Simulation summary

We ran an independent-particle absorption spectrum (r2SCAN, shifted to HSE06's gap) on TiSnO4 (Cmmm) (gap: HSE06, wavelength: 589, thickness: 500) and found that its calculated height of the onset of absorption above the band gap is 0.71 eV, its refractive index at 589 nm is 2.22 and its birefringence at 589 nm is 0.209.

When hexagonal perovskite Ba5Nb4O15 (gap: own, wavelength: 589, thickness: 500) is calculated with r2SCAN meta-GGA, the calculated height of the onset of absorption above the band gap is 0.39 eV, the calculated Kane energy of the transition across the least direct gap is 0.02 eV, the refractive index at 589 nm is 2.20 and the birefringence at 589 nm is 0.109.

When tetragonal Ag2BeSiS4 (I-4) (gap: G0W0, wavelength: 248, thickness: 500) is calculated with an independent-particle absorption spectrum (r2SCAN+rVV10, shifted to G0W0's gap), the calculated height of the onset of absorption above the band gap is 0.31 eV, the refractive index at 248 nm is 3.09 and the birefringence at 248 nm is 0.195.

We ran r2SCAN meta-GGA on In2GeTe (I-42d) (gap: own, wavelength: 589, thickness: 500) and found that its calculated height of the onset of absorption above the band gap is 0.08 eV, its calculated Kane energy of the transition across the least direct gap is 9.68 eV, its refractive index at 589 nm is 4.57 and its birefringence at 589 nm is 0.079.